Calculated properties

Calculations on Ir7Co3Fe2 (Cmmm, orthorhombic) with DFT (r2SCAN) yield a volume of 13.2 Å³/atom.
Calculations on a neutral Ca monovacancy in NiIr4Ca2P3 (P-4m2, tetragonal) (30-atom cell) with DFT-LDA yield a density of states within about 0.4 eV of the Fermi level of 0.576 states/eV per atom.
Calculations on substitutional Mg on the Ca site (15-fold site) in Ni12Ca2P7 (P-6, hexagonal) (1 in 4) with PET-MAD-S 1.6 (machine-learned potential) yield a substitution energy of 1.41 eV.
With DFT (PBEsol), we obtain for NiCoSc4Mg4 (Cmmm, orthorhombic) a volume of 19.6 Å³/atom.
Calculations on Cr substituting for Cd in CdSiP2 (I-42d) (1 in 10) with DFT (r2SCAN) yield a net spin moment of the cell of 4 μB and a largest spin moment on one atom of 3.446 μB.
Calculations on VTi2Ge6 (001) (C222, orthorhombic) (20.0 Å film) with MS-PBEl yield a density of states within about 0.2 eV of the Fermi level of 0.529 states/eV per atom.
With BEEF-vdW, we obtain for the (100) surface of Bi2O2Se (C2/c) (4.1 Å film) an electron affinity of 3.01 eV.
With hybrid DFT (HSE06), we obtain for a neutral Rh-on-Hf antisite in Al3RhHf2 (R-3m, rhombohedral) (24-atom cell, from the pure elements) (remark: doubtful: it includes the strain energy of another functional's geometry) a formation energy of -0.51 eV.
Calculations on Ti6C5 (110) (C2/m, monoclinic) (4.4 Å film) with DFT (PBEsol) yield a work function of 2.84 eV.
Calculations on TaWAs3 (100) (C2/m, monoclinic) (16.6 Å film) with DFT (r2SCAN) yield a work function of 4.95 eV.
Calculations on MoW3Ta3 (11-20) (R3m, rhombohedral) (11.3 Å film) with EAM (force field) yield a surface energy of 2.29 J/m2.
With PBEsol+DMFT, we obtain for a 2D form of Pd2MnO6 (P-31m, trigonal) (1 layer) a largest lasting moment of a d shell in the paramagnet of 2.940 μB and a largest instantaneous moment of a d shell of 3.138 μB.